Calculated properties

| Compound | System | Theory | Remark | Result |
|---|---|---|---|---|
| CH3C(CH3)NH* → CH3C(CH3)N* + H* on N/Ti-terminated TiN(100) | - | optB88-vdW//rev-vdW-DF2 | not checked against measurements | surface reaction energy ΔE, each adsorbate in its own cell 0.59 eV |
| CH3OH* → CH3O* + H* on Al/Ni-terminated NiAl(110) | - | optB88-vdW//rev-vdW-DF2 | not checked against measurements | surface reaction energy ΔE, each adsorbate in its own cell -0.57 eV |
| CH3C(CH3)OH* dissociation to CH3C(CH2)OH* + H* at the (111) surface of nickel | - | r²SCAN+rVV10//rev-vdW-DF2 | not checked against measurements | surface reaction energy ΔE, each adsorbate in its own cell -0.38 eV |
| H-passivated Ge(001) (2×1) in which the first atom's dimer partner is one Sn atom | reaction H* + H* → H2(g) (recombinative desorption) at neighbouring atoms of two dimers in one row (Ge-H and Ge-H), 2.56 nm² cell | r²SCAN+rVV10 | not checked against measurements | reaction energy with products at infinite separation 1.59 eV; surface reaction energy excluding product desorption 1.52 eV; E_des of the gaseous product 0.07 eV |
| Mo(c-CCHCHCHCHCH)(CO)3* → Mo(CO)3* + c-CCHCHCHCHCH* on Mo(110) | - | r²SCAN+rVV10//rev-vdW-DF2 | this method puts whole depositions too far uphill | surface reaction energy ΔE, each adsorbate in its own cell -0.56 eV |
| clean Ru(0001) surface | reaction OctPO3H2 → C8H18O3P* + H* (by O-H scission; OctPO3H2 = octylphosphonic acid), 1.57 nm² cell | RPBE//r²SCAN+rVV10 | not checked against measurements | energy of the adsorbed products relative to the separated reactants -0.08 eV |
| adsorbed NH3 + adsorbed I → adsorbed NH2 + adsorbed HI on Ru/Si-terminated CsCl-type RuSi(110) | - | RPBE//rev-vdW-DF2 | not checked against measurements | surface reaction energy ΔE, each adsorbate in its own cell 1.76 eV |
| hydroxyl-terminated α-Al2O3(0001), 15.3 bridging OH per nm² | reaction O-H* + O-AlMeCl* → (O)2AlCl* + CH4 (later ligand exchange; following O-H* + AlMe2Cl → O-AlMeCl* + CH4; the grafted Al is bonded to one O and two OH of the surface), 1.37 nm² cell | r²SCAN+rVV10 | not checked against measurements | reaction energy with products at infinite separation -1.30 eV; surface reaction energy excluding product desorption -1.50 eV; E_des of the gaseous product 0.19 eV |
| Ge(100)-2×1:H, with a single H on every dimer atom | reaction Ge-H* + SiH2Cl2 → Ge-Cl* + SiH3Cl, 1.28 nm² cell | optB88-vdW//r²SCAN+rVV10 | not checked against measurements | energy of the adsorbed products relative to the separated reactants -0.30 eV; ΔE_r for non-interacting reactants going to non-interacting products 0.04 eV; product desorption energy 0.34 eV |
| Si(100)-(2×1), with one H on each dimer atom | etch step (*Si)SiF3 + F2(g) → *SiF + SiF4(g) (F2 breaking the last Si-Si back bond; once the site has reacted with 2 HF), 1.18 nm² cell | RPBE//r²SCAN+rVV10 | not checked against measurements | energy change of reaction, separated reactants to products after desorption -7.91 eV |
| dissociation of adsorbed Al(CH3CH(CH2)CH3)Cl2 into adsorbed Al(CH3CH(CH2)CH3)Cl and Cl on Al/Rh-terminated RhAl(110) | - | optB88-vdW//rev-vdW-DF2 | this method puts whole depositions too far uphill | surface reaction energy ΔE, each adsorbate in its own cell 0.04 eV |
| formation of SiBrCH3* and an adsorbed bromine atom from SiBr2CH3* on silicon-terminated C49-type TiSi2(021) (Miller indices for a < c < b) | - | r²SCAN+rVV10//rev-vdW-DF2 | not checked against measurements | surface reaction energy ΔE, each adsorbate in its own cell -0.72 eV |